An O atom (neighbours Ga at 1.82 Å (which has 4 O), Ga at 1.83 Å (4 O), In at 2.11 Å (6 O)) in amorphous mixed oxide of indium, gallium and zinc in the atomic proportions 3:2:1 (defect-free, quenched sample 4, 1 eV broadening, energy scale calibrated to ZnO's measured peak) was studied in LAK with a full core hole on r2SCAN geometries (remark: such values missed their lab check; a learned potential made the glass), where its leading-edge position of the O K-edge XAS at σ_abs = 0.25 Mb equals 532.49 eV, its E_centroid (O K-edge XAS, 528–548 eV) equals 539.04 eV, its energy position of peak 1 of 3 in the O K-edge X-ray absorption near-edge structure equals 534.3 eV, its energy of the 2nd of 3 peaks in the O K-edge XANES equals 537.6 eV and its E_peak (O K-edge absorption, peak 3 of 3) equals 546.8 eV.